Crystal & Case & Method & Remark & ΔE_diss(0 K) [eV] \\
\hline
gas-phase dissociation NbPhF4⁻ → NbPhF3⁻ + F & - & ωB97M-V//ωB97X-D3(BJ) & not checked against measurements; a ground state's spin is unsure & 5.92 \\
gas-phase dissociation Mg(OH)(dmap)⁺ (rearranged) → Mg(dmap)⁺ + OH & dmap: 1-dimethylamino-2-propoxo & ωB97M-V//ωB97X-D3(BJ) & not checked against measurements & 2.69 \\
gas-phase dissociation HfCl4(NCMe)⁻ (rearranged) → HfCl3(NCMe)⁻ + Cl & NCMe: acetonitrile & ωB97M-V//ωB97X-D3(BJ) & not checked against measurements; the ion may have a lower form & 3.19 \\
gas-phase dissociation Co(CO)(NO)(NMe3)⁺ → Co(CO)(NO)⁺ + NMe3 & - & ωB97M-V//ωB97X-D3(BJ) & not checked against measurements; spin-contaminated & 2.13 \\